First-principles data

When KCl2 [C2/m] is calculated with r2SCAN + SOC, the r2SCAN-calculated gap including spin-orbit effects is 2.90 eV.